Calculated properties

| formula | symmetry | case | method | remark | result | expt. |
|---|---|---|---|---|---|---|
| GaAl2PAs2 | P3m1 | - | PBE+D3(BJ) | doubtful: it includes the strain energy of another functional's geometry | formation energy -0.43 eV atom⁻¹ | - |
| hexagonal tungsten molybdenum oxide WMoO4 | P-6m2 | neutral O self-interstitial, supercell of 24 atoms | PBE+D3(BJ) | - | maximum change in position of a host atom 0.671 Å | - |
| monoclinic yttrium scandium indium nitride YScIn2N4 | Pm | C-for-N substitution (site 5 of 8), doped with 6.25% carbon | GGA-PBEsol | - | total spin moment per cell 0.957 Bohr magnetons; largest local magnetic moment (spin contribution) 0.200 Bohr magnetons | - |
| rhombohedral gallium aluminum arsenide Ga4AlAs5 | R3m | - | PET-OMat-S (machine-learned potential) | - | lowest Γ-point phonon frequency excluding acoustic modes (imaginary reported as negative) 42.59 cm^-1 | - |
| Heusler AlMn2V (110) surface | - | 8.1 Å thick film | GGA-PBEsol | doubtful | E_surf 2.74 J m⁻² | - |
| monoclinic In4Se3S | Cm | sheet, 2 layers thick | HSE06@PBE | doubtful | valence band maximum below the vacuum level 6.03 eV | - |
| monoclinic LaCI | C2/m | sheet, 2 layers thick | PBE+D3(BJ) | - | electronic density of states near the Fermi level (within about 0.2 eV) 0.315 states/eV per atom | - |
| orthorhombic Ta-Nb compound Ta3Nb | Cmmm | - | GGA-PBE | - | electronic density of states near the Fermi level (within about 0.2 eV) 1.440 states/eV per atom; average v_F 4.445 10⁵ m/s | - |
| Sr2AuC | - | (001) film, about 10 Å thick, with As for the outermost Au | GGA-PBEsol | - | work function 2.77 eV | - |
| corundum-type In2O3 (0001) surface | R-3c | 4.9 Å thick film | PBE0@PBE | - | calculated direct gap E_g,dir 3.304 eV | bulk In2O3 (cubic, Ia-3): band gap = 2.8 eV (direct) |
| monoclinic Ge3Si3N8 | Pm | neutral Ge vacancy defect (site 3 of 3), supercell of 28 atoms | GGA-PBE | - | mean radial displacement of the defect's first coordination shell (positive outward) 0.075 Å; maximum change in position of a host atom 0.175 Å | - |
| orthorhombic Au-Cu-Sn compound AuCuSn2 (010) surface | Imm2 | 15.7 Å thick film | PET-OMat-S (machine-learned potential) | - | E_surf 0.87 J m⁻² | - |
| BaPbGe2 | C2/m | - | DFT-LDA | doubtful: it includes the strain energy of another functional's geometry | formation energy -0.30 eV atom⁻¹ | - |
| rhombohedral Ga3P3H2 | R3m | sheet, 2 layers thick | HSE | doubtful | conduction band minimum below the vacuum level 1.81 eV | - |
| monoclinic SnGeSe2 | P2_1/m | sheet, 1-layer slab | HSE06@PBE | - | calculated direct gap E_g,dir 1.584 eV | - |
| W | Im-3m | (110) surface, 13.4 Å film | GGA-PBEsol | - | mean distance to the closest neighbouring atom 2.686 Å; slab thickness between the outermost nuclei 11.00 Å; closest atom–atom distance 2.664 Å | - |